Calculated properties

[HSE] SrPt2P2 [I4/mmm]: lowest optical-branch frequency at the BZ center (negative for an imaginary mode) = -33.94 cm-1